r2SCAN predicts that a (110)-oriented surface of FeB-type ZrSi has a surface energy of 1.8 J/m2.
r2SCAN+rVV10 gives SrBeI4 [Pnna, #52] a net moment of 0.0 μB/atom.
r2SCAN+U gives FeSbO4 [Cmmm, #65] (temperature: 300, grain: 20) a share of the heat-carrying phonons' scattering that is by four-phonon collisions at 300 K by the Boltzmann equation in r2SCAN+U of 3.9 % and a free path beyond which half of the heat is carried at 300 K by the Boltzmann equation in r2SCAN+U of 60.4 nm.
r2SCAN gives HgAl2SiSb4 [I-42m, #121] (temperature: 300) a lattice thermal conductivity along c at 300 K by the Boltzmann equation in r2SCAN of 4.60 W/(m K).
r2SCAN+rVV10 gives Ag3Au2 [I4/mmm] a highest plasma frequency of any direction of 8.66 eV.
r2SCAN gives La2MgHfO6 [P21/c] a density of 7.28 g/cm³, an energy above competing phases of -3 meV/atom and a cohesive energy of 6.93 eV/atom.
r2SCAN gives Nb5VBi [P4/nmm] a volume of 19 Å³/atom.
r2SCAN predicts that a (110)-oriented surface of Zn2SiO4-II has an ionization energy of 7.9 eV.